According to HSEsol, Fr2NaSbCl6 [R-3m] has a formation energy per atom of -1.63 eV atom⁻¹.
At the HSE06 level, CaTaF7 [Cmcm] shows a calculated energy band gap of 7.26 eV.
At the r2SCAN level, rhabdophane-type YPO4 shows a formation energy per atom of -3.25 eV atom⁻¹.
At the r2SCAN level, Ba2ZnUO6 [Fm-3m] shows a ρ of 7.56 g/cm^3, an energy above the lowest-energy combination of other phases of 5 meV atom⁻¹ and an energy of cohesion of 5.83 eV atom⁻¹.
According to r2SCAN+rVV10, CaY2Te4 [P-3m1] has a V/N of 35.5 A^3/atom.
According to r2SCAN+D4, GeSiF8 [P-421m] has a V/N of 15.0 A^3/atom.
At the r2SCAN level, double perovskite Sr2NiTeO6 [C2/m] shows a net spin moment of 0.00 μB/atom.
According to r2SCAN, BaSrPdH6 [Aea2] has a calculated Eg (direct) of 1.53 eV.